First-principles data

[HISS] Fe3Al4 (C2/m): density of states within about 0.4 eV of the Fermi energy = 0.189 states/eV per atom, electron spin polarization in an energy window around EF = -10.83 %, highest spin magnetic moment among all atomic sites = 2.760 μ_B
[r2SCAN+rVV10] HfPtS2Se2 (P-3m1), neutral Pt-on-S antisite, 24-atom cell, from the pure elements: E_f = 2.17 eV
[PBEsol] La2ScAg (P4mm), (110) surface, d_slab = 20.1 Å: surface energy = 0.90 J m-2
[r2SCAN+rVV10] Au7Bi (Fm-3m): density of states within about 0.4 eV of the Fermi energy = 0.312 states/eV per atom